First-principles data

gas-phase dissociative ionization e⁻ + Mn(MeCp)(CO)2 → Mn(CO)2⁺ + MeCp + 2 e⁻
functional: B2GP-PLYP-D3(BJ)//ωB97X-D3(BJ)
remark: not checked against measurements; a ground state's spin is unsure; spin-contaminated
thermochemical reaction threshold ΔE(0 K): 10.30 eV

hexafluoroacetylacetone (enol) adsorbed on bare monoclinic ZrO2(-111), coverage 0.75 per nm², reacted: split into C5HO2F6 (on Zr) and H (on O), 1 O-H bond opened
functional: rev-vdW-DF2//r²SCAN+rVV10
remark: not checked against measurements; other products may be lower
reactive adsorption energy from the gas (negative if exothermic): -2.31 eV

a-InGaZnO4 (low density, 5.53 g/cc), O atom (bonded to 1 In, 1 Ga and 2 Zn; 3.34 Å from the defect) at interstitial H (charge +1; as a hydroxyl; nearest metals In at 2.6 Å, In at 2.6 Å, Ga at 2.8 Å, Zn at 3.1 Å and In at 3.1 Å)
functional: r2SCAN
remark: such values missed their lab check; a learned potential made the glass; includes a lasting rearrangement of the glass
C_Q(¹⁷O): 1.38 MHz
electric-field-gradient (EFG) asymmetry η: 0.74

gaseous Zr(OH)(OMe)3
functional: PBE0-D3(BJ)
shortest Zr-O bond length (center to ligand): 1.922 angstrom
max. Zr-O bond length (central atom to ligand): 1.933 angstrom
IAO net atomic charge on the central zirconium atom: 1.63 e
atoms-in-molecules (AIM) charge of the central Zr atom: 2.67 e

non-crystalline Al2O3 with 7.2 surface OH groups per square nanometer, reaction MoCl5 → MoCl4* + Cl* at a full inhibitor layer of 1,3-diisopropylimidazol-2-ylidene (bound by IiPr → IiPr*; 0.9 per nm²), at a gas pressure of 10 Pa, in a 1.11 nm² simulation cell
functional: transition-state theory on rev-vdW-DF2//r²SCAN+rVV10
remark: not checked against measurements; from a constrained structure, not a true saddle; one patch of a glass that a learned potential made; the slab has a lower form; with estimated vibrations
log10 k_fwd (k_fwd in s⁻¹, adsorbed reactant) at 400 °C: 4.8

intermediate in the aqueous cleavage of the Si-Br bond of SiH2(SiH3)-Br (a cluster model of silicon after a halogen's etch) by HF, 3 further explicit waters, etchant at 1 mol/L, associative path; at this point: adduct
functional: B3LYP-D4/C-PCM
r(Si–Br_leaving): 2.848 angstrom
new Si–F bond length: 1.730 angstrom
new bond–leaving group bond angle: 179 degrees

the reaction cyclo[CH(CH3)CH2CH2CH2CH2]* → cyclo[C(CH3)CH2CH2CH2CH2]* + H* on Ir(211)
functional: RPBE//rev-vdW-DF2
remark: not checked against measurements
ΔrE for separately adsorbed species: -0.30 eV

host O atom near the interface of a-SiO2 on a-InGaZnO4 (model 2), 2.1 Å into the amorphous InGaZnO4 from interface 2, total charge +1, reaction: O-H → H on another O, sought towards the channel's middle
functional: HSE06 + transition-state theory with a kT/h prefactor
remark: one path at one site in one model; an end point may not be fully relaxed; not checked against measurements
log10 of the ZPE-corrected reverse rate constant in s⁻¹ at 125 °C: -7.2
log10 of the ZPE-corrected reverse rate constant in s⁻¹ at 400 °C: 1.2

pair of neutral O and In atoms in vacuum, state: lowest found, energy reference: free atoms
functional: scalar-relativistic r²SCAN
remark: not checked against measurements
interaction potential at an internuclear distance of 0.5 Å: 800.3 eV
interaction potential at an internuclear distance of 0.6 Å: 443.6 eV
interaction potential at an internuclear distance of 0.7 Å: 257.3 eV
interaction potential at an internuclear distance of 0.8 Å: 155.2 eV
interaction potential at an internuclear distance of 0.9 Å: 95.96 eV
interaction potential at an internuclear distance of 1 Å: 59.97 eV

clean Ge(100)-p(2×2) surface with asymmetric dimers, F atom (bonded to Ge of the surface) of reacted NF3 (split into F2N (on Ge) and F (on Ge)), adsorbed at a surface density of 0.78 × 10¹⁴ per cm²
functional: r²SCAN+rVV10
remark: other products may be lower
F(adsorbate)-Ge(surface) bond distance: 1.75 angstrom
height above the topmost non-hydrogen atom of the adsorbate-free surface: 1.2 angstrom

amorphous In-Ga-O with In:Ga = 1:2, O atom (bonded to 2 In and 2 Ga; 3.49 Å from the defect) at interstitial H (charge -1; as a hydroxyl; nearest metals Ga at 2.5 Å, In at 2.6 Å, Ga at 2.7 Å, In at 2.7 Å and In at 3.5 Å)
functional: r2SCAN
remark: not checked against measurements; a learned potential made the glass; metals trap two of the electrons, and in HSE06 such forms are almost never as stable as charge +1; includes a lasting rearrangement of the glass; without the cell's charged background, about 0.2 eV higher per unit of positive charge; with the core hole its sign may differ
O 1s XPS binding energy shift (initial-state approximation) referenced to the mean of all O sites in the defect-free film: 0.50 eV
ΔEB(O 1s, initial state) with respect to the same site in the defect-free cell: 0.00 eV

titanium trialuminide in I4/mmm, vacancy-assisted lithium migration, substitutional on the Al site, paired with V_Al
functional: optB86b-vdW on r²SCAN geometries
remark: the same calculation in r2SCAN missed its lab check; an upper bound
diffusion activation energy at constant vacancy concentration: 0.76 eV

hexagonal La2O3 in P-3m1, interstitial O next to interstitial O, in its lowest form at each charge
functional: DD-r²SCAN
remark: not checked against measurements
relaxation volume of the defect with charge -4, electron chemical potential at the VBM: 30.5 Å³
relaxation volume for q = -4, EF at the CBM: 28.5 Å³
gradient of formation energy against tensile biaxial strain, (001) plane, charge -4, p-type limit (EF at VBM): -324 meV/%
strain sensitivity of the defect formation energy under [100] uniaxial tensile stress, signed minimum over orientations (q = -4, Fermi level at VBM): -100 meV/%
strain coefficient of the formation energy (tension positive) for uniaxial loading along [100] with free lateral relaxation, most positive over orientations, charge -4, Fermi level at EV: 13 meV/%

aqueous Si–O scission in a Si(OSiH3)2F-OSiH3 cluster used to model SiO2 (H2O as the attacking species, ethylenediamine as the promoter), 3 added explicit waters, c(etchant) = 1 mol/L, along the associative path
functional: ωB97M-V/C-PCM//B3LYP-D4
remark: this method missed its lab check; the change with temperature is unreliable
log10 of the per-bond transition state theory rate in s⁻¹ at 80 °C in 1 M etchant: 4.9

Si4O5N2 on Si(001), Si dangling bond (backed by three Si, a centre of the Pb family) near the interface, 0.9 Å into the Si from interface 1, total charge 0, reaction: Si• + HF → Si-F + H
functional: HISS + transition-state theory with a kT/h prefactor
remark: one path at one site in one model; a route with other bond changes is lower; the released atom ends up bonded, not free; an end point may not be fully relaxed; more than one step, with one saddle converged; not checked against measurements
log10 of the ZPE-corrected reverse rate constant in s⁻¹ at 125 °C: -4.5
log10 of the ZPE-corrected reverse rate constant in s⁻¹ at 400 °C: 2.9

near-interface N dangling bond back-bonded to two Si for Si3N4 on polar GaN faces, 1.8 Å into the amorphous Si3N4 from interface 2, the N face, (000-1), of GaN against Si3N4, total charge 0, reaction: among the atoms of N• + H2, a step that breaks N-H and N-H and forms N-H
functional: HSE06
remark: one path at one site in one model; a more direct path may be much lower; an end point may not be fully relaxed; more than one step, with one saddle converged; the products have a lower arrangement; not checked against measurements
barrier height for the reverse reaction: 0.10 eV

supported cluster of 6 platinum atoms on bare β-Mo2N(001), most stable structure located, not reacted with the substrate
functional: RPBE
remark: the same calculation in r2SCAN+rVV10 missed its lab check; rests on an intact structure that is metastable against reacting with the surface; a cluster changed between flat and heaped in this method
fragmentation energy into adsorbed clusters of 3 and 3 atoms: 0.89 eV

gas-phase ion-pair dissociation e⁻ + AlHI → AlI⁺ + H⁻ + e⁻
functional: ωB97M-V//ωB97X-D3(BJ)
remark: not checked against measurements
thermochemical reaction threshold ΔE(0 K): 9.42 eV

CH3I adsorbate on Ni-terminated δ-Ni2Si(100) (lattice axes b < a < c)
functional: detailed balance with unit sticking on rev-vdW-DF2
remark: this method missed its lab check on binding energies
log10 of the desorption rate constant in s⁻¹ at 200 °C: 4.0
log10 of the desorption rate constant in s⁻¹ at 300 °C: 5.9
log10 of the desorption rate constant in s⁻¹ at 400 °C: 7.3

CuAu-ordered Ga0.5Al0.5As, carbon interstitial defect (C(i)), ordered phase of the alloy
functional: DD-RSH-CAM
remark: a lower state may be missing; this method missed its lab check
maximum stable charge state: 1 e
lowest thermodynamically stable charge state: -2 e

reaction H2* → 2 H* on Ru(0001) precovered with 1.9 dmpd per nm², 1.59 nm² cell, dmpd: 2,4-dimethylpentadienyl
functional: rev-vdW-DF2
remark: this method missed its lab check on clean surfaces' barriers; the clean surface's cell may differ in width
TS energy shift, covered minus clean surface, gas-referenced: 0.27 eV

gas-phase reaction Si(NMe2)3(StBu) → Si(NMe2)3(SH) + Me2C=CH2
functional: PBE0-D3(BJ)
remark: not checked against measurements
single-step enthalpy barrier at 298 K: 209.4 kJ/mol
ΔS^‡ for one step at 298 K, 1 bar: 22 J/(mol K)

Si0.5Ge0.5(100)-(2×1), with one H on each dimer atom, surface Si atom (bonded to H, Si and Ge, and to Si of the adsorbate; 0.1 Å above the adsorbate-free surface's top heavy atom) beside reacted SiH2 (inserted into a surface Ge-Si bond), coverage 0.82 per nm²
functional: r²SCAN ΔSCF on r²SCAN+rVV10 geometries
remark: its lab check passed, but had no case like this; one random arrangement of the alloy; other products may be lower
Si 2p3/2 binding energy (referenced to the vacuum level of the adsorbate-free surface, calibrated to one measured line): 104.14 eV
Si 2p3/2 binding energy shift relative to the substrate peak: 0.19 eV
initial-state contribution to the Si 2p3/2 core-level shift relative to the substrate peak: -0.19 eV
relaxation contribution to the Si 2p3/2 chemical shift with respect to the substrate peak: 0.38 eV

P21/c ZrO2 with 12.5% of the cations replaced by Ga and 12.5% by Ta, zero pressure, one Zr24Ga4Ta4O64 SQS
functional: r²SCAN+rVV10
effective coordination number around Ga: 5.3
mean bond length around Ga: 1.991 angstrom
effective coordination number around Zr: 6.5
mean bond length around Zr: 2.130 angstrom
effective coordination number around Ta: 6.4
mean bond length around Ta: 2.030 angstrom

isolated F adatom on an unsupported InSe monolayer
functional: rev-vdW-DF2
stable charge state at midgap Fermi level: 1 e

gas-phase reaction SeEt2 → SeEt + Et
functional: a collision-limit estimate on PBE0-D3(BJ)
remark: not checked against measurements
log10 k∞ (s⁻¹), upper bound, 200 °C: -8.6
log10 k∞ (s⁻¹), upper bound, 300 °C: -3.6
log10 k∞ (s⁻¹), upper bound, 400 °C: -0.1

gas-phase dissociation TeCl(OiPr) → Te(OiPr) + Cl
functional: PBE0-D3(BJ)//ωB97X-D3(BJ)
remark: not checked against measurements
0 K bond dissociation energy: 2.76 eV

H interstitial in an amorphous In-Zn mixed oxide (In:Zn = 2:1 by moles of metal), structure 6, 168 atoms per cell, EF = EC, μ = ½E(H2)
functional: HISS
remark: a learned potential made the glass; not checked against measurements; includes a lasting rearrangement of the glass
formation energy E_f at the most favorable site for OH with two neighboring trapped electrons at charge -1: 0.19 eV

amorphous Ga-Zn-O with Ga:Zn = 5:1, O atom (bonded to 3 Ga; 3.03 Å from the defect) at an O vacancy (charge +2; the missing O was bonded to 4 Ga; nearest metals Ga at 1.9 Å, Ga at 2.1 Å, Ga at 2.2 Å, Ga at 2.4 Å and Ga at 3.6 Å)
functional: HSE06 on r²SCAN geometries
remark: such values missed their lab check; a learned potential made the glass
C_Q(¹⁷O): 5.70 MHz

F-decorated Ge dangling-bond defect (two Ge-Ge back bonds, one Ge-O back bond) close to the Ge(001)-Al2O3 interface, at a depth of 0.2 Å in Ge, measured from interface 2 between its lower (001) face and Al2O3
functional: HISS
remark: one site in one model; shallow levels aren't counted; a lower structure may be missing
equilibrium charge state for any Fermi level position in the Ge gap: 0.00 e

pair of neutral Sb and Cs atoms in vacuum, lowest electronic state found, classical scattering, repulsive part of the potential, vs. center-of-mass energy
functional: scalar-relativistic LDA
remark: not checked against measurements
σMT(E = 100 eV): 6.19 Å²
σMT(E = 300 eV): 3.85 Å²
σMT(E = 1000 eV): 2.15 Å²
σMT(E = 3000 eV): 1.14 Å²

one Ga atom on a suspended graphene membrane with a four-atom pore made by removing one C and the three atoms bonded to it
functional: r²SCAN+rVV10
remark: this method missed its lab check
binding strength at the deepest site, measured from the isolated atom (positive if bound): 2.54 eV
relative energy of the permeation transition state (reference: isolated atom): -0.77 eV
energy at the most stable site relative to bulk Ga: 0.49 eV
relative energy of the pass-through transition state (zero: Ga atom in its bulk): 2.26 eV
most favourable site energy, adatom on the perfect sheet taken as zero: -1.56 eV
energy difference between the penetration transition state and an adatom on the pristine sheet, positive if the transition state is higher: 0.21 eV